- Ga vacancy near the interface between SiO2 and GaN(1-100), d = 3.4 Å from interface 2 into GaN, NN: 4 N: TASK (remark: one site in one model; the defect moves or rebonds away from this site; the same calculation in HSE06 missed its lab check) +3/+2 CTL relative to the GaN VBM 1.32 eV